Y5Se4S (I4/mmm); r2SCAN; states at the Fermi level 0.48 per eV per atom